Calculated properties

## amorphous Ga-Zn oxide (Ga:Zn = 1:5), 11 non-hydroxyl O atoms (those within 4 Å of the defect) at interstitial H (charge +1; as a hydroxyl; nearest metals Ga at 2.3 Å, Zn at 2.6 Å, Ga at 2.7 Å, Zn at 2.9 Å and Zn at 3.1 Å)
r2SCAN results
remark: not checked against measurements; a learned potential made the glass; without the cell's charged background, about 0.2 eV higher per unit of positive charge
average defect-induced change in the initial-state O 1s binding energy of the same atoms: 0.17 eV

## amorphous phase of In-Ga-Zn-O with 1:3:6 cation stoichiometry, 13 O atoms (those within 4 Å of the defect) at an O vacancy (charge 0; the missing O was bonded to 1 Ga and 2 Zn; nearest metals Zn at 1.6 Å, Ga at 1.6 Å, Zn at 2.2 Å, Zn at 2.6 Å and Ga at 3.3 Å)
r2SCAN results
remark: not checked against measurements; a learned potential made the glass
average defect-induced change in the initial-state O 1s binding energy of the same atoms: 0.00 eV

## InGaZnO<sub>4</sub> in the amorphous state, 11 O atoms (those within 4 Å of the defect) at interstitial H (charge -1; as H on metal; nearest metals Zn at 1.7 Å, Zn at 1.7 Å, Zn at 2.6 Å, Zn at 2.8 Å and Zn at 3.3 Å)
r2SCAN results
remark: not checked against measurements; a learned potential made the glass; usually not the lowest form at this charge; includes a lasting rearrangement of the glass; without the cell's charged background, about 0.2 eV higher per unit of positive charge
average defect-induced change in the initial-state O 1s binding energy of the same atoms: 0.01 eV

## SiO2 on Si(001), model's 85 O atoms bonded to two Si in the amorphous SiO2 in a stack
PBEsol on HSE06 geometries results
remark: atoms' shifts narrowly missed their lab check; one small model of the interface
average initial-state O 1s core-level shift relative to the mean binding energy inside the amorphous SiO<sub>2</sub>: 0.04 eV
minimum O 1s binding energy shift without final-state screening, measured from the average line inside the amorphous SiO<sub>2</sub>: -0.18 eV
maximum initial-state O 1s core-level shift relative to the mean line inside the amorphous SiO<sub>2</sub>: 0.39 eV

## indium gallium oxide (amorphous, 3 In per 1 Ga), 13 non-hydroxyl O atoms (those within 4 Å of the defect) at interstitial H (charge +1; as a hydroxyl; nearest metals In at 2.4 Å, Ga at 2.6 Å, In at 2.7 Å, In at 2.9 Å and Ga at 3.2 Å)
r2SCAN results
remark: not checked against measurements; a learned potential made the glass; without the cell's charged background, about 0.2 eV higher per unit of positive charge
average defect-induced change in the initial-state O 1s binding energy of the same atoms: 0.13 eV

## amorphous In-Ga-Zn oxide (In:Ga:Zn = 10:1:1), 12 non-hydroxyl O atoms (those within 4 Å of the defect) at interstitial H (charge -1; as a hydroxyl; nearest metals In at 2.4 Å, In at 2.5 Å, In at 2.6 Å, In at 2.7 Å and In at 2.9 Å)
r2SCAN results
remark: not checked against measurements; a learned potential made the glass; the structure isn't a minimum in HSE06; it may ionize in a larger cell; metals trap two of the electrons, and in HSE06 such forms are almost never as stable as charge +1; includes a lasting rearrangement of the glass; without the cell's charged background, about 0.2 eV higher per unit of positive charge
average defect-induced change in the initial-state O 1s binding energy of the same atoms: 0.04 eV

## amorphous phase of In-Ga-Zn-O with 4:1:1 cation stoichiometry, 12 non-hydroxyl O atoms (those within 4 Å of the defect) at interstitial H (charge +1; as a hydroxyl; nearest metals In at 2.6 Å, Zn at 2.6 Å, In at 2.7 Å, In at 2.8 Å and Ga at 3.2 Å)
r2SCAN results
remark: not checked against measurements; a learned potential made the glass; without the cell's charged background, about 0.2 eV higher per unit of positive charge
average defect-induced change in the initial-state O 1s binding energy of the same atoms: 0.08 eV

## TiN(111)/orthorhombic Hf<sub>0.5</sub>Zr<sub>0.5</sub>O<sub>2</sub>/TiN(111) stack with 5.6 additional O atoms per nm², model's 5 O atoms bonded to three Ti and one Hf in the orthorhombic Hf0.5Zr0.5O2 in a stack
PBEsol on r²SCAN geometries results
remark: atoms' shifts narrowly missed their lab check; one small model of the interface; the oxide has a head-to-head domain wall; the shift's zero is unsure by a few tenths of an eV
mean initial-state O 1s binding-energy shift (relative to the mean line 3 to 5.5 Å from the metal in the orthorhombic Hf0.5Zr0.5O2): 0.08 eV
lowest initial-state O 1s binding-energy shift (relative to the mean line 3 to 5.5 Å from the metal in the orthorhombic Hf0.5Zr0.5O2): 0.02 eV
highest initial-state O 1s binding-energy shift (relative to the mean line 3 to 5.5 Å from the metal in the orthorhombic Hf0.5Zr0.5O2): 0.30 eV

## amorphous phase of In-Ga-Zn-O with 1:1:2 cation stoichiometry, 90 O atoms, defect-free, melt-quenched sample 5
r2SCAN results
remark: not checked against measurements; a learned potential made the glass
mean initial-state 1s binding energy of the 10 O atoms bound to 2 Ga and 1 Zn minus that of all O atoms: 0.33 eV
mean initial-state 1s binding energy of the 7 O atoms bound to 1 Ga and 2 Zn minus that of all O atoms: -0.28 eV
mean initial-state 1s binding energy of the 6 O atoms bound to 1 Ga and 3 Zn minus that of all O atoms: 0.40 eV
average initial-state O 1s binding energy shift of the 6 atoms coordinated by 2 In, 1 Ga and 1 Zn relative to the overall O average: 0.04 eV
mean initial-state 1s binding energy of the 9 O atoms bound to 2 In and 2 Zn minus that of all O atoms: -0.06 eV
mean initial-state 1s binding energy of the 7 O atoms bound to 3 In and 1 Zn minus that of all O atoms: -0.06 eV

## HfO<sub>2</sub>/SiO<sub>2</sub>/Si(110), model's 2 O atoms bonded to two Hf and one Si in the amorphous SiO2 on the channel's upper face in a stack
PBEsol on HSE06 geometries results
remark: atoms' shifts narrowly missed their lab check; one small model of the interface
site-averaged O 1s core-level binding-energy shift (initial-state approximation, referenced to the mean inside the amorphous SiO<sub>2</sub> layer on the upper face of the channel): -0.11 eV
lowest initial-state O 1s chemical shift referenced to the average binding energy in the interior of the amorphous SiO<sub>2</sub> on the upper channel surface: -0.32 eV
max. initial-state O 1s BE shift vs. the mean line inside a-SiO<sub>2</sub> on the channel's top face: 0.10 eV

## amorphous phase of In-Ga-Zn-O with 3:1:2 cation stoichiometry, 12 O atoms (those within 4 Å of the defect) at an O vacancy (charge +2; the missing O was bonded to 1 In, 1 Ga and 2 Zn; nearest metals Zn at 2.0 Å, Zn at 2.3 Å, In at 2.6 Å, Ga at 2.6 Å and In at 3.3 Å)
r2SCAN results
remark: not checked against measurements; a learned potential made the glass; without the cell's charged background, about 0.2 eV higher per unit of positive charge
average defect-induced change in the initial-state O 1s binding energy of the same atoms: 0.10 eV

## amorphous In-Ga-Zn oxide (In:Ga:Zn = 3:1:1), 12 O atoms (those within 4 Å of the defect) at an O vacancy (charge 0; the missing O was bonded to 2 In and 1 Zn; nearest metals In at 1.3 Å, In at 2.2 Å, Zn at 2.8 Å, Ga at 3.2 Å and In at 3.5 Å)
r2SCAN results
remark: not checked against measurements; a learned potential made the glass; includes a lasting rearrangement of the glass
average defect-induced change in the initial-state O 1s binding energy of the same atoms: 0.08 eV